Calculated properties

1. AlClF* on Al/Co-terminated CoAl(110): rev-vdW-DF2 net atoms-in-molecules (AIM) charge of the adsorbate 0.42 e, work function change upon adsorption at one adsorbate per 0.91 nm² 0.54 eV, largest harmonic frequency of the adsorbed species 811 cm^-1
2. O vacancy near the interface between monoclinic ZrO2(001) and amorphous SiO2, ZrO2 on top, site bonded to 3 Zr atoms, 1.5 Å on the monoclinic ZrO2 side of interface 1: HSE (remark: one site in one model; this method missed its lab check) unrelaxed (vertical) level for charge 0→-1, measured up from the VBM of monoclinic ZrO2 5.60 eV, ionic relaxation energy in charge state -1 after a vertical transition from charge state 0 0.70 eV, unrelaxed (vertical) level for charge -1→0, measured up from the VBM of monoclinic ZrO2 4.02 eV, ionic relaxation energy in charge state 0 after a vertical transition from charge state -1 0.88 eV, configuration coordinate displacement ΔQ for the 0/-1 transition 2.3 amu^½ Å
3. the gas-phase dissociative electron attachment e⁻ + WOF4(OMe2) → WOF4⁻ + Me2O: r2SCAN-D4//ωB97X-D3(BJ) (remark: not checked against measurements) Eth (thermochemical, 0 K) -1.17 eV
4. amorphous oxide with a metal composition of In:Ga:Zn = 3:1:2, O atom (bonded to 2 In and 1 Ga at 1.90 to 2.20 Å), defect-free, melt-quenched sample 2: r²SCAN (remark: such values missed their lab check; a learned potential made the glass) ¹⁷O QCC (C_Q) 5.09 MHz, electric field gradient asymmetry parameter 0.11
5. a-InGaZnO4 (cooled at 3 K/ps) with interstitial O, at a site where it rests at charge 0 as a peroxide ion, with O bonded to Ga at 1.89 Å, In at 2.19 Å, and O bonded to Zn at 1.96 Å, In at 2.25 Å, Ga at 2.33 Å: HSE06 (relaxed in HSE06) (remark: a learned potential made the glass; not checked against measurements, and a related check on crystals missed; one site in one model) effective electron–electron correlation energy U -0.72 eV
6. thermal ALD of rhodium on Rh(211) with [RhCl(PF3)2]2 as the precursor and N2H4 as the co-reactant, doses: 10 Pa for 2 s then 100 Pa for 10 s, with 5 s purges: a mean-field microkinetic model on rev-vdW-DF2 (worse than guessing on published processes) (remark: this model missed its lab check; every site acts as a step edge in the model) top of the ALD temperature window over a 50 to 400 °C sweep 325 °C
7. short-circuited W(110)/Hf0.5Zr0.5O2(001)/W(110) capacitor with a polar Pca2_1 film, 8 cation planes thick, ordered alloy, bcc W strained to fit the film, abrupt single-domain model, polarization counted from cubic fluorite, with 1/2 O removed for each outermost cation at its top interface, polarized away from the top interface: LDA on r2SCAN+rVV10 geometries (remark: not checked against measurements; includes any change in the interface's reconstruction) uncorrected ΔE_red (stoichiometric → reduced interface, vs. O2 at 0 K) 4.69 eV per O removed
8. Ta2N in P-31m, Ti migration by the vacancy mechanism, on Ta's site, paired with a vacancy of Ta: PBEsol on r2SCAN geometries (remark: the same calculation in r2SCAN missed its lab check) activation energy of diffusion at a fixed vacancy concentration 3.56 eV
9. the gas-phase reaction V(NtBu)(OEt)3 → V(NtBu)(OEt)2 + OEt: PBE0-D3(BJ) reactant V-O distance to the leaving group 1.767 angstrom, Wiberg-Mayer bond order to the leaving group (total) 0.91, inverse compliance constant of the breaking bond 377 N/m, atoms-in-molecules (AIM) charge on the leaving ligand in the reactant -0.53 e, non-ZPE-corrected dissociation energy to fragments in their unrelaxed geometries 390 kJ/mol
10. AlH3(N(CH3)3) adsorbed on Al/Ni-terminated NiAl(110) precovered with 6.4 Cl per nm², surface cell area 0.94 nm²: RPBE//rev-vdW-DF2 (remark: the same calculation in rev-vdW-DF2 missed its lab check on clean surfaces; the layer rearranges into a higher form than its reference, and a lower one may exist; the search may have missed a lower arrangement of the layer) adsorption energy (negative values indicate binding) -1.46 eV, ΔE_ads relative to the clean surface (positive = weaker adsorption) -0.41 eV
11. substitutional Ga at the Ni site 4.0 Å below the Ni/Si-terminated NiSi(111) surface, cell edges b₀ < a₀ < c₀: r2SCAN+rVV10 on rescaled rev-vdW-DF2 geometries (remark: the same calculation in rev-vdW-DF2 missed its lab check on pure metals) Ga_Ni defect formation energy with chemical potentials from gas-phase GaH3 minus 3/2 H2 for Ga and the ferromagnetic elemental solid for Ni 0.88 eV
12. amorphous In-Ga-Zn oxide (In:Ga:Zn = 1:2:1), O atom (neighbours Ga at 1.81 Å (which has 4 O), Zn at 1.95 Å (4 O), In at 2.28 Å (4 O); 3.19 Å from the defect) at an O vacancy (charge 0; the missing O was bonded to 1 In and 2 Ga; nearest metals Ga at 1.4 Å, In at 1.7 Å, Ga at 2.9 Å, Zn at 3.3 Å and Ga at 3.4 Å), 1 eV broadening, energy scale calibrated to ZnO's measured peak: r2SCAN with a full core hole (remark: such values missed their lab check; a learned potential made the glass) O K-edge absorption threshold (taken at a cross-section of 0.25 Mb) 531.42 eV, centroid energy of the O K-edge absorption spectrum between 528 and 548 eV 538.34 eV, O K-edge NEXAFS peak position (1st of 2) 537.0 eV, energy of the 2nd of 2 peaks in the O K-edge XANES 545.5 eV
13. amorphous Ga-Zn oxide (Ga:Zn = 1:1), O atom (bonded to 2 Ga and 1 Zn; 3.44 Å from the defect) at interstitial H (charge -1; as H on metal; nearest metals Zn at 1.6 Å, Ga at 2.2 Å, Ga at 2.4 Å, Ga at 2.9 Å and Ga at 3.0 Å): r²SCAN (remark: not checked against measurements; a learned potential made the glass; usually not the lowest form at this charge; without the cell's charged background, about 0.2 eV higher per unit of positive charge; with the core hole its sign may differ) initial-state O 1s core-level binding energy shift relative to the O average in the defect-free film -0.03 eV, O 1s binding energy shift without final-state effects, relative to the same atom in the absence of the defect -0.03 eV
14. gaseous BMe2(StBu)⁻, doublet, anion of: (tert-butanethiolato)dimethylborane: ωB97X-D3(BJ) (remark: the ion is at best metastable) Hirshfeld charge on B -0.09 e, Hirshfeld charge q(CH3) of each methyl ligand -0.25 e, Hirshfeld charge on the tert-butanethiolato ligand -0.41 e, Hirshfeld spin population on the B atom 0.52, Hirshfeld spin population on each methyl ligand 0.11, Hirshfeld spin population on the tert-butanethiolato ligand 0.26
15. silicon (Si), substitutional carbon atom complexed with a substitutional zinc atom (C_Si–Zn_Si), total spin moment of 1 μB in the -1 charge state and 0 μB in the -2 charge state: HISS + one-dimensional multiphonon theory with HSE06 coupling (remark: such values missed their lab check badly, and real capture can be far faster) direct nonradiative multiphonon electron capture cross section at T = 300 K, initial charge state -1 7.9e-19 cm²
16. first transition state (TS1) for breaking the Si-N bond of the Si3N4 model cluster Si(NH2)2F-NHSiH3 with HCl in water, 3 further explicit waters, etchant at 1 mol/L, its parts already together, associative path; at this point: Si-O forms: B3LYP-D4/C-PCM Si–N distance to the leaving group 1.693 angstrom, imag. freq. (abs. value) 66 cm^-1, interatomic distance r(Si-O) for the developing bond 2.579 angstrom, entering group–reaction centre–leaving group angle 80 deg
17. Lu vacancy on Al/Lu-terminated C15 Al2Lu(110), without reconstruction, thermodynamically most stable termination: r²SCAN (remark: not checked against measurements; a lower electronic state may exist; this ideal face wouldn't be stable in equilibrium) E_form^eff (T = 300 °C, vs. bulk crystal at exact stoichiometry) 0.41 eV
18. superlattice of alternating (100) layers of anatase TiO2 and SnO2, 1 and 1 cation planes in turn, stress-free, space group Pmma, the ideal anatase cell's axes: LDA (remark: the same calculation in PBEsol on the r2SCAN+rVV10 structure missed its lab check) optical relative permittivity parallel to a 5.58, ε∞ (E ∥ b) 5.11, optical dielectric constant along the c axis 5.03
19. m-HfO2(-111) surface without adsorbates, band of the Si-O stretch of O bonded to two Hf and Si (mixed with the skeletal bend at Si bonded to three C and O; one mode per cell) at the reacting site after the step SiMe3(NMe2) → SiMe3* + NMe2*, cell area 1.3 nm²: GGA-PBEsol (remark: the product may have lower forms) average interatomic distance in the bonds that stretch 1.676 angstrom
20. surface reaction Mo(CH2CHCH2)* + O* = Mo* + CH2CH(CH2)O* on the (321) facet of Mo: optB88-vdW//rev-vdW-DF2 (remark: this method puts whole depositions too far uphill) ΔE_rxn (species adsorbed separately) 1.62 eV
21. a single Cu adatom on Ir(111) under 1.5% of biaxial tension: transition-state theory on RPBE with r2SCAN+rVV10's prefactor (remark: not checked against measurements) hopping rate per path in the easiest direction at 25 °C 1e+10 s⁻¹, hopping rate per path in the easiest direction at 100 °C 3e+10 s⁻¹, hopping rate per path in the easiest direction at 250 °C 1e+11 s⁻¹
22. gaseous HI, name: hydrogen iodide: ωB97M-V//ωB97X-D3(BJ) (remark: not checked against measurements) IP_ad 10.20 eV, AEA (anion consists of loosely bound fragments) 0.16 eV, E(neutral) − E(anion) at the optimised anion geometry (weakly bound fragments) 2.22 eV
23. 5-layer stack of MoS2 in AbA BcB CaC AcA BaB stacking, stacking listed bottom to top, anions in uppercase: r2SCAN+rVV10 (remark: not checked against measurements) electrostatic potential offset of layer 5 relative to layer 4 (averaged over each layer's atoms, layers labelled from the bottom) 47.2 mV, interlayer charge transfer (electrons moving from layer 4 up to layer 5) -1.69 ×10¹² cm⁻²
24. free-standing wz-ZnO(0001) (bulk space group P6_3mc, thickness of 10 cation layers), unpassivated: r2SCAN+rVV10 (remark: not checked against measurements; the relaxation didn't fully converge; includes the effect of the field from its faces' net charge) half the slab's total excess 2D stress along the 3.23 Å lattice vector (tensile positive) -3.63 N/m, surface excess stress per side of the slab, at right angles to the 3.23 Å cell axis (negative if compressive) -3.74 N/m, magnitude of the excess shear stress per face along the 3.23 Å cell edge 0.09 N/m